formula, space group, theory, result
monoclinic CeP7, P21/c, r2SCAN meta-GGA, mean Bader charge (Ce) 1.76 e; mean Bader charge (P) -0.25 e
orthorhombic DyNiAl2, Cmcm, r2SCAN meta-GGA, mean Bader charge (Dy) 1.45 e; mean Bader charge (Ni) -3.12 e; mean Bader charge (Al) 0.84 e
tetragonal Rb2KOBr, P4/mmm, r2SCAN+rVV10, mean Bader charge (Rb) 0.79 e; mean Bader charge (K) 0.80 e; mean Bader charge (O) -1.52 e; mean Bader charge (Br) -0.85 e
tetragonal Pd2PtZn3, P4/mmm, r2SCAN meta-GGA, mean Bader charge (Pd) -0.46 e; mean Bader charge (Pt) -0.69 e; mean Bader charge (Zn) 0.54 e
monoclinic KNa4BiO5, C2/m, r2SCAN meta-GGA, mean Bader charge (K) 0.81 e; mean Bader charge (Na) 0.86 e; mean Bader charge (Bi) 2.45 e; mean Bader charge (O) -1.34 e
tetragonal NbPd6Bi, P4/mmm, r2SCAN meta-GGA, mean Bader charge (Nb) 1.53 e; mean Bader charge (Pd) -0.34 e; mean Bader charge (Bi) 0.48 e
tetragonal Ca2Rh4Sn3Sb, P-4m2, r2SCAN meta-GGA, mean Bader charge (Ca) 1.46 e; mean Bader charge (Rh) -0.96 e; mean Bader charge (Sn) 0.28 e; mean Bader charge (Sb) 0.08 e
monoclinic Cs3Nd2TbTe6, C2/m, r2SCAN+rVV10, mean Bader charge (Cs) 0.76 e; mean Bader charge (Nd) 1.79 e; mean Bader charge (Tb) 1.80 e; mean Bader charge (Te) -1.27 e